An ordered monolayer of the phosphonic acid C6H7O3P (R-PO(OH)2 → RPO3* + H2, R = phenyl) on unmodified copper (100) (5.26 molecules per nm², 2 per cell) was studied in optB88-vdW on rev-vdW-DF2 geometries (remark: not checked against measurements), where its reaction energy per molecule (from the uncoated surface and the gas, negative if favourable) equals -0.90 eV.